{"formula": "polar orthorhombic (Pca21) ZrO2 with Sr on 6.25% of the cation sites and compensating vacancies on 3.12% of the O sites", "case": "clamped to the polar phase's (001) plane at +2% biaxial strain, in its own lowest orientation, one quasi-random Zr30Sr2O62 cell", "xc": "HSE06 on r2SCAN+rVV10 geometries", "remark": "not checked against measurements", "shift of the highest occupied level from its position in the polar Pca2_1 film, using anion alignment [eV]": -0.03, "conduction band minimum relative to that of the polar Pca21 film (aligned at the anions) [eV]": 0.06}
{"formula": "P42/nmc-phase ZrO₂ whose cation sites are 3.12% Zn and whose O sites are 1.56% vacant, the vacancies compensating the dopant", "case": "epitaxially strained to the (111) plane of the polar phase at +2% biaxial strain, in its own lowest-energy orientation, single Zr₃₁ZnO₆₃ SQS", "xc": "HSE06 on r2SCAN+rVV10 geometries", "remark": "not checked against measurements; the tetragonal cell is distorted, and is tetragonal only on average", "shift of the highest occupied level from its position in the polar Pca2_1 film, using anion alignment [eV]": -0.09, "conduction band minimum relative to that of the polar Pca21 film (aligned at the anions) [eV]": 0.30}
{"formula": "antipolar Pbca phase of HfO₂ with Er substituted on 6.25% of the cation sites and 1.56% of the O sites vacant for charge compensation", "case": "epitaxially strained to the (111) plane of the polar phase at 0% biaxial strain, in its own lowest-energy orientation, single Hf₃₀Er₂O₆₃ SQS", "xc": "HSE06 on r2SCAN+rVV10 geometries", "remark": "not checked against measurements; 4f levels left out", "shift of the highest occupied level from its position in the polar Pca2_1 film, using anion alignment [eV]": -0.12, "conduction band minimum relative to that of the polar Pca21 film (aligned at the anions) [eV]": 0.43}
{"formula": "P42/nmc-phase ZrO₂ whose cation sites are 6.25% Ga and whose O sites are 1.56% vacant, the vacancies compensating the dopant", "case": "epitaxially strained to the (001) plane of the polar phase at 0% biaxial strain, in its own lowest-energy orientation, single Zr₃₀Ga₂O₆₃ SQS", "xc": "HSE06 on r2SCAN+rVV10 geometries", "remark": "not checked against measurements", "shift of the highest occupied level from its position in the polar Pca2_1 film, using anion alignment [eV]": -0.15, "conduction band minimum relative to that of the polar Pca21 film (aligned at the anions) [eV]": 0.13}
{"formula": "P42/nmc-phase ZrO₂ whose cation sites are 6.25% Lu and whose O sites are 1.56% vacant, the vacancies compensating the dopant", "case": "epitaxially strained to the (111) plane of the polar phase at +2% biaxial strain, in its own lowest-energy orientation, single Zr₃₀Lu₂O₆₃ SQS", "xc": "HSE06 on r2SCAN+rVV10 geometries", "remark": "not checked against measurements", "shift of the highest occupied level from its position in the polar Pca2_1 film, using anion alignment [eV]": -0.13, "conduction band minimum relative to that of the polar Pca21 film (aligned at the anions) [eV]": 0.54}
{"formula": "polar o-HfO₂ co-doped on the cation sublattice with Al (6.25%) and Ta (6.25%)", "case": "epitaxially strained to the (001) plane of the polar phase at -2% biaxial strain, in its own lowest-energy orientation, single Hf₂₈Al₂Ta₂O₆₄ SQS", "xc": "HSE06 on r2SCAN+rVV10 geometries", "remark": "not checked against measurements", "shift of the highest occupied level from its position in the polar Pca2_1 film, using anion alignment [eV]": -0.05, "conduction band minimum relative to that of the polar Pca21 film (aligned at the anions) [eV]": -0.02}
{"formula": "tetragonal P42/nmc Hf₀.₅Zr₀.₅O₂", "case": "epitaxially strained to the (101) plane of the polar phase at -2% biaxial strain, in its own lowest-energy orientation, single Hf₁₆Zr₁₆O₆₄ SQS", "xc": "HSE06 on r2SCAN+rVV10 geometries", "remark": "not checked against measurements", "shift of the highest occupied level from its position in the polar Pca2_1 film, using anion alignment [eV]": -0.08, "conduction band minimum relative to that of the polar Pca21 film (aligned at the anions) [eV]": 0.12}
{"formula": "antipolar Pbca phase of HfO₂ with Y substituted on 6.25% of the cation sites and 1.56% of the O sites vacant for charge compensation", "case": "epitaxially strained to the (111) plane of the polar phase at -1% biaxial strain, in its own lowest-energy orientation, single Hf₃₀Y₂O₆₃ SQS", "xc": "HSE06 on r2SCAN+rVV10 geometries", "remark": "not checked against measurements", "shift of the highest occupied level from its position in the polar Pca2_1 film, using anion alignment [eV]": -0.14, "conduction band minimum relative to that of the polar Pca21 film (aligned at the anions) [eV]": 0.44}
{"formula": "tetragonal (P42/nmc) HfO2 with Sc on 12.5% of the cation sites and compensating vacancies on 3.12% of the O sites", "case": "clamped to the polar phase's (111) plane at -2% biaxial strain, in its own lowest orientation, one quasi-random Hf28Sc4O62 cell", "xc": "HSE06 on r2SCAN+rVV10 geometries", "remark": "not checked against measurements; the tetragonal cell is distorted, and is tetragonal only on average", "shift of the highest occupied level from its position in the polar Pca2_1 film, using anion alignment [eV]": -0.05, "conduction band minimum relative to that of the polar Pca21 film (aligned at the anions) [eV]": 0.38}
{"formula": "P42/nmc-phase HfO₂ whose cation sites are 6.25% La and whose O sites are 1.56% vacant, the vacancies compensating the dopant", "case": "epitaxially strained to the (001) plane of the polar phase at 0% biaxial strain, in its own lowest-energy orientation, single Hf₃₀La₂O₆₃ SQS", "xc": "HSE06 on r2SCAN+rVV10 geometries", "remark": "not checked against measurements; the tetragonal cell is distorted, and is tetragonal only on average", "shift of the highest occupied level from its position in the polar Pca2_1 film, using anion alignment [eV]": 0.07, "conduction band minimum relative to that of the polar Pca21 film (aligned at the anions) [eV]": 0.85}
{"formula": "cerium-doped HfO₂, antipolar orthorhombic phase (Pbca), dopant concentration 12.5% of cation sites", "case": "epitaxially strained to the (001) plane of the polar phase at 0% biaxial strain, in its own lowest-energy orientation, single Hf₂₈Ce₄O₆₄ SQS", "xc": "HSE06 on r2SCAN+rVV10 geometries", "remark": "not checked against measurements", "shift of the highest occupied level from its position in the polar Pca2_1 film, using anion alignment [eV]": -0.10, "conduction band minimum relative to that of the polar Pca21 film (aligned at the anions) [eV]": -0.03}
{"formula": "tetragonal P42/nmc ZrO₂", "case": "film constrained in plane to the (101) net of the polar phase, biaxially strained by 0%, in its own energetically favored orientation", "xc": "HSE06 on r2SCAN+rVV10 geometries", "remark": "not checked against measurements", "shift of the highest occupied level from its position in the polar Pca2_1 film, using anion alignment [eV]": -0.21, "conduction band minimum relative to that of the polar Pca21 film (aligned at the anions) [eV]": 0.00}